Within PBEsol on HSE06 geometries, Pd on Al's site in alpha-Al2O3 in R-3c (charge 0, spin 1/2, about C1 symmetry) is found to have a total spin-up minus spin-down population of the Al atoms of 0.01 electrons, a total spin-up minus spin-down population of the O atoms of 0.43 electrons and a total spin-up minus spin-down population of the Pd atoms of 0.56 electrons.

The Ge-Y pair (Ge_Al–Y_Al) in wurtzite AlN in P6_3mc, No. 186 (charge 0, spin 1/2, about C1 symmetry) was studied in r2SCAN on HSE06 geometries (remark: this charge is never the stable one), where its total spin-up minus spin-down population of the Al atoms equals 0.13 electrons, its total spin-up minus spin-down population of the Ge atoms equals 0.27 electrons, its total spin-up minus spin-down population of the N atoms equals 0.48 electrons and its total spin-up minus spin-down population of the Y atoms equals 0.11 electrons.

Within HSE06, the Al-B pair (Al_Si–B_Si) in sinoite (Si2N2O) (charge +1, spin 3/2, about C1 symmetry) is found to have a total spin-up minus spin-down population of the Al atoms of 0.00 electrons, a total spin-up minus spin-down population of the B atoms of -0.02 electrons, a total spin-up minus spin-down population of the N atoms of 2.80 electrons, a total spin-up minus spin-down population of the O atoms of 0.23 electrons and a total spin-up minus spin-down population of the Si atoms of -0.01 electrons.

Within r2SCAN on HSE06 geometries, the Al-Te pair (Al_Si–Te_Si) in Si-I (charge 0, spin 1/2, about C3v symmetry) (remark: the cell is far too small for this state) is found to have a total spin-up minus spin-down population of the Al atoms of 0.01 electrons, a total spin-up minus spin-down population of the Si atoms of 0.96 electrons and a total spin-up minus spin-down population of the Te atoms of 0.02 electrons.

Al on Si's site next to N on O's site in HfSiO4 in I41/amd (charge +1, spin 1/2, about C1 symmetry) was studied in PBEsol on HSE06 geometries (remark: this charge is never the stable one), where its total spin-up minus spin-down population of the Al atoms equals 0.00 electrons, its total spin-up minus spin-down population of the Hf atoms equals 0.00 electrons, its total spin-up minus spin-down population of the N atoms equals 0.75 electrons, its total spin-up minus spin-down population of the O atoms equals 0.24 electrons and its total spin-up minus spin-down population of the Si atoms equals 0.01 electrons.

Within DD-PBE0 on HSE06 geometries, the Al-vacancy pair (Al_Mg–V_Mg) in periclase (MgO) (charge 0, spin 1/2, about Cs symmetry) (remark: HSE06, which gave the structure, may spread the hole too far; its structure isn't quite that of the measured centre) is found to have a total spin-up minus spin-down population of the Al atoms of 0.00 electrons, a total spin-up minus spin-down population of the Mg atoms of -0.01 electrons and a total spin-up minus spin-down population of the O atoms of 1.01 electrons.

Within DD-PBE0 on HSE06 geometries, the Al-vacancy pair (Al_Ge–V_O) in tetragonal GeO2 (charge 0, spin 1/2, about C2v symmetry) (remark: this charge is never the stable one) is found to have a total spin-up minus spin-down population of the Al atoms of 0.04 electrons, a total spin-up minus spin-down population of the Ge atoms of 0.53 electrons and a total spin-up minus spin-down population of the O atoms of 0.44 electrons.

Al on Ga's site next to Ca on Ga's site in wurtzite GaN in P63mc (charge 0, spin 1/2, about C1 symmetry) was studied in HSE06, where its total spin-up minus spin-down population of the Al atoms equals 0.00 electrons, its total spin-up minus spin-down population of the Ca atoms equals 0.04 electrons, its total spin-up minus spin-down population of the Ga atoms equals -0.02 electrons and its total spin-up minus spin-down population of the N atoms equals 0.98 electrons.